First-principles data

r2SCAN run on monoclinic SnRh2As (No. 14) finished: As 4s PDOS per atom integrated over occupied states = 1.6, normalized first moment of the occupied As 4s projected density of states about EF = -12.24 eV, As 4p PDOS per atom integrated over occupied states = 3.3, normalized first moment of the occupied As 4p projected density of states about EF = -4.80 eV
r2SCAN run on V6W5Ge (Immm) finished: V 3d PDOS per atom integrated over occupied states = 3.9, normalized first moment of the occupied V 3d projected density of states about EF = -1.77 eV, W 5d PDOS per atom integrated over occupied states = 5.0, normalized first moment of the occupied W 5d projected density of states about EF = -2.30 eV, Ge 4s PDOS per atom integrated over occupied states = 1.4, normalized first moment of the occupied Ge 4s projected density of states about EF = -9.73 eV
r2SCAN run on tetragonal Sc2Ac2Ge2C (No. 139) finished: Ge 4p PDOS per atom integrated over occupied states = 3.2, normalized first moment of the occupied Ge 4p projected density of states about EF = -1.87 eV, C 2p PDOS per atom integrated over occupied states = 3.4, normalized first moment of the occupied C 2p projected density of states about EF = -2.25 eV
r2SCAN+rVV10 run on hexagonal VSe2 (No. 187) finished: V 3d PDOS per atom integrated over occupied states = 3.8, centroid of the occupied V 3d PDOS (E_VBM = 0) = -2.18 eV, Se 4p PDOS per atom integrated over occupied states = 4.4, centroid of the occupied Se 4p PDOS (E_VBM = 0) = -3.04 eV
r2SCAN run on monoclinic PtAg2F8 (No. 12) finished: Ag 4d PDOS per atom integrated over occupied states = 9.3, centroid of the occupied Ag 4d PDOS (E_VBM = 0) = -2.40 eV, Pt 5d PDOS per atom integrated over occupied states = 7.3, centroid of the occupied Pt 5d PDOS (E_VBM = 0) = -3.48 eV, F 2p PDOS per atom integrated over occupied states = 5.6, centroid of the occupied F 2p PDOS (E_VBM = 0) = -3.61 eV
r2SCAN run on Hf2Pd3Cu4 (C2/m) finished: Hf 5d PDOS per atom integrated over occupied states = 3.1, normalized first moment of the occupied Hf 5d projected density of states about EF = -3.15 eV, Pd 4d PDOS per atom integrated over occupied states = 9.3, normalized first moment of the occupied Pd 4d projected density of states about EF = -3.75 eV, Cu 3d PDOS per atom integrated over occupied states = 9.7, normalized first moment of the occupied Cu 3d projected density of states about EF = -3.19 eV
r2SCAN+rVV10 run on tetragonal Sr2Ba2As2O (No. 139) finished: Ba 5p PDOS per atom integrated over occupied states = 6.0, centroid of the occupied Ba 5p PDOS (E_VBM = 0) = -13.27 eV, As 4s PDOS per atom integrated over occupied states = 1.8, centroid of the occupied As 4s PDOS (E_VBM = 0) = -9.01 eV, As 4p PDOS per atom integrated over occupied states = 4.9, centroid of the occupied As 4p PDOS (E_VBM = 0) = -1.00 eV
r2SCAN run on Ca8InGa2 (C2/m) finished: Ga 4p PDOS per atom integrated over occupied states = 3.9, normalized first moment of the occupied Ga 4p projected density of states about EF = -1.24 eV
r2SCAN+rVV10 run on monoclinic C4H5LiO2 (No. 15) finished: H 1s PDOS per atom integrated over occupied states = 0.7, centroid of the occupied H 1s PDOS (E_VBM = 0) = -4.59 eV, C 2p PDOS per atom integrated over occupied states = 2.7, centroid of the occupied C 2p PDOS (E_VBM = 0) = -4.27 eV, O 2p PDOS per atom integrated over occupied states = 4.8, centroid of the occupied O 2p PDOS (E_VBM = 0) = -2.67 eV
r2SCAN run on orthorhombic Ga2Pd5Ba (No. 71) finished: Ga 4p PDOS per atom integrated over occupied states = 2.1, normalized first moment of the occupied Ga 4p projected density of states about EF = -3.52 eV
r2SCAN run on orthorhombic GaMgYS4 (No. 74) finished: Y 4d PDOS per atom integrated over occupied states = 1.8, Ga 4s PDOS per atom integrated over occupied states = 0.9, centroid of the occupied Ga 4s PDOS (E_VBM = 0) = -7.52 eV, Ga 4p PDOS per atom integrated over occupied states = 1.6, S 3p PDOS per atom integrated over occupied states = 4.9, centroid of the occupied S 3p PDOS (E_VBM = 0) = -1.94 eV
r2SCAN run on monoclinic UCaBa2O6 (No. 12) finished: O 2p PDOS per atom integrated over occupied states = 4.9, centroid of the occupied O 2p PDOS (E_VBM = 0) = -1.65 eV
r2SCAN+rVV10 run on orthorhombic BiHg2Rb2 (No. 71) finished: Rb 4p PDOS per atom integrated over occupied states = 6.0, normalized first moment of the occupied Rb 4p projected density of states about EF = -12.67 eV, Hg 5d PDOS per atom integrated over occupied states = 10, normalized first moment of the occupied Hg 5d projected density of states about EF = -7.51 eV, Bi 6s PDOS per atom integrated over occupied states = 1.9, normalized first moment of the occupied Bi 6s projected density of states about EF = -10.63 eV
r2SCAN run on cubic WV2Ti (No. 216) finished: Ti 3d PDOS per atom integrated over occupied states = 3.0, normalized first moment of the occupied Ti 3d projected density of states about EF = -1.55 eV, V 3d PDOS per atom integrated over occupied states = 3.9, normalized first moment of the occupied V 3d projected density of states about EF = -1.44 eV, W 5d PDOS per atom integrated over occupied states = 5.2, normalized first moment of the occupied W 5d projected density of states about EF = -1.84 eV
r2SCAN+U run on monoclinic MnCoLa2O6 (No. 12) finished: La 5d PDOS per atom integrated over occupied states = 1.1, centroid of the occupied La 5d PDOS (E_VBM = 0) = -3.49 eV, La 4f PDOS per atom integrated over occupied states = 0.2, centroid of the occupied La 4f PDOS (E_VBM = 0) = -2.58 eV, Co 3d PDOS per atom integrated over occupied states = 7.1, centroid of the occupied Co 3d PDOS (E_VBM = 0) = -2.88 eV
r2SCAN run on cubic ZrAg3F8 (No. 221) finished: Ag 4d PDOS per atom integrated over occupied states = 9.7, normalized first moment of the occupied Ag 4d projected density of states about EF = -1.12 eV, Zr 4d PDOS per atom integrated over occupied states = 1.4, normalized first moment of the occupied Zr 4d projected density of states about EF = -4.98 eV, F 2p PDOS per atom integrated over occupied states = 5.6, normalized first moment of the occupied F 2p projected density of states about EF = -3.82 eV
r2SCAN run on monoclinic K3VO8C (No. 8) finished: K 3p PDOS per atom integrated over occupied states = 6.0, centroid of the occupied K 3p PDOS (E_VBM = 0) = -12.14 eV, V 3d PDOS per atom integrated over occupied states = 2.9, centroid of the occupied V 3d PDOS (E_VBM = 0) = -3.52 eV, C 2p PDOS per atom integrated over occupied states = 1.4, centroid of the occupied C 2p PDOS (E_VBM = 0) = -6.36 eV
r2SCAN+rVV10 run on orthorhombic AlTlCs2As2 (No. 72) finished: As 4s PDOS per atom integrated over occupied states = 1.6, centroid of the occupied As 4s PDOS (E_VBM = 0) = -10.15 eV, As 4p PDOS per atom integrated over occupied states = 4.1, centroid of the occupied As 4p PDOS (E_VBM = 0) = -2.09 eV
r2SCAN run on Mg12Pd6Ga (R-3) finished: Pd 4d PDOS per atom integrated over occupied states = 9.6, normalized first moment of the occupied Pd 4d projected density of states about EF = -3.14 eV, Ga 4s PDOS per atom integrated over occupied states = 1.5, normalized first moment of the occupied Ga 4s projected density of states about EF = -6.75 eV, Ga 4p PDOS per atom integrated over occupied states = 3.3, normalized first moment of the occupied Ga 4p projected density of states about EF = -2.99 eV
r2SCAN run on monoclinic LuEuLiSe3 (No. 12) finished: Eu 5d PDOS per atom integrated over occupied states = 1.4, Eu 4f PDOS per atom integrated over occupied states = 6.9, normalized first moment of the occupied Eu 4f projected density of states about EF = -0.14 eV, Lu 5d PDOS per atom integrated over occupied states = 1.9, Lu 4f PDOS per atom integrated over occupied states = 14, normalized first moment of the occupied Lu 4f projected density of states about EF = -6.18 eV
r2SCAN+rVV10 run on C10H4Cl6N2 (C2/c) finished: C 2p PDOS per atom integrated over occupied states = 2.5, centroid of the occupied C 2p PDOS (E_VBM = 0) = -4.90 eV, H 1s PDOS per atom integrated over occupied states = 0.7, centroid of the occupied H 1s PDOS (E_VBM = 0) = -5.52 eV, N 2p PDOS per atom integrated over occupied states = 3.5, centroid of the occupied N 2p PDOS (E_VBM = 0) = -3.06 eV
r2SCAN+U run on rhombohedral ZnNiTiP3O12 (No. 161) finished: P 3p PDOS per atom integrated over occupied states = 1.0, normalized first moment of the occupied P 3p projected density of states about EF = -5.55 eV, O 2p PDOS per atom integrated over occupied states = 5.0, normalized first moment of the occupied O 2p projected density of states about EF = -3.40 eV
r2SCAN run on orthorhombic Pb2TlPt2PdCe3 (No. 38) finished: Pb 6s PDOS per atom integrated over occupied states = 1.5, normalized first moment of the occupied Pb 6s projected density of states about EF = -8.97 eV, Pb 6p PDOS per atom integrated over occupied states = 2.6, normalized first moment of the occupied Pb 6p projected density of states about EF = -2.62 eV
r2SCAN run on Ag3GaBr2F6 (C2/m) finished: Ag 4d PDOS per atom integrated over occupied states = 9.6, normalized first moment of the occupied Ag 4d projected density of states about EF = -2.53 eV, Ga 4s PDOS per atom integrated over occupied states = 0.4, normalized first moment of the occupied Ga 4s projected density of states about EF = -6.44 eV, Ga 4p PDOS per atom integrated over occupied states = 0.5, normalized first moment of the occupied Ga 4p projected density of states about EF = -4.43 eV
r2SCAN run on Y3Ru3InGa8 (Pm-3m) finished: In 5p PDOS per atom integrated over occupied states = 1.9, normalized first moment of the occupied In 5p projected density of states about EF = -2.64 eV, Ga 4s PDOS per atom integrated over occupied states = 1.0, normalized first moment of the occupied Ga 4s projected density of states about EF = -6.79 eV, Ga 4p PDOS per atom integrated over occupied states = 2.0, normalized first moment of the occupied Ga 4p projected density of states about EF = -3.31 eV
r2SCAN run on tetragonal GaRhFeMn (No. 115) finished: Ga 4s PDOS per atom integrated over occupied states = 1.3, normalized first moment of the occupied Ga 4s projected density of states about EF = -7.64 eV, Ga 4p PDOS per atom integrated over occupied states = 2.6, normalized first moment of the occupied Ga 4p projected density of states about EF = -3.94 eV
r2SCAN+rVV10 run on orthorhombic InNdBa2S5 (No. 36) finished: S 3p PDOS per atom integrated over occupied states = 5.0, centroid of the occupied S 3p PDOS (E_VBM = 0) = -1.41 eV
r2SCAN+U run on orthorhombic NH4MoO6I (No. 33) finished: I 5p PDOS per atom integrated over occupied states = 2.2, centroid of the occupied I 5p PDOS (E_VBM = 0) = -4.89 eV, O 2p PDOS per atom integrated over occupied states = 4.8, centroid of the occupied O 2p PDOS (E_VBM = 0) = -2.14 eV
r2SCAN run on hexagonal Ni12Tb2As7 (No. 174) finished: Tb 5d PDOS per atom integrated over occupied states = 2.5, normalized first moment of the occupied Tb 5d projected density of states about EF = -3.32 eV, Ni 3d PDOS per atom integrated over occupied states = 8.9, normalized first moment of the occupied Ni 3d projected density of states about EF = -2.11 eV, As 4s PDOS per atom integrated over occupied states = 1.6, normalized first moment of the occupied As 4s projected density of states about EF = -12.62 eV
r2SCAN run on monoclinic In3Ni2Mg2 (No. 12) finished: Ni 3d PDOS per atom integrated over occupied states = 9.0, normalized first moment of the occupied Ni 3d projected density of states about EF = -1.73 eV, In 5s PDOS per atom integrated over occupied states = 1.2, normalized first moment of the occupied In 5s projected density of states about EF = -6.09 eV, In 5p PDOS per atom integrated over occupied states = 2.6, normalized first moment of the occupied In 5p projected density of states about EF = -3.36 eV
r2SCAN run on monoclinic BaTaP2O8 (No. 12) finished: Ba 5p PDOS per atom integrated over occupied states = 6.0, centroid of the occupied Ba 5p PDOS (E_VBM = 0) = -13.92 eV, Ta 5d PDOS per atom integrated over occupied states = 2.5, centroid of the occupied Ta 5d PDOS (E_VBM = 0) = -5.29 eV, P 3p PDOS per atom integrated over occupied states = 1.0, centroid of the occupied P 3p PDOS (E_VBM = 0) = -8.70 eV
r2SCAN+U run on trigonal CrFeCu2O4 (No. 164) finished: Cu 3d PDOS per atom integrated over occupied states = 9.6, centroid of the occupied Cu 3d PDOS (E_VBM = 0) = -1.57 eV, Fe 3d PDOS per atom integrated over occupied states = 5.7, centroid of the occupied Fe 3d PDOS (E_VBM = 0) = -6.87 eV, Cr 3d PDOS per atom integrated over occupied states = 4.1, centroid of the occupied Cr 3d PDOS (E_VBM = 0) = -2.95 eV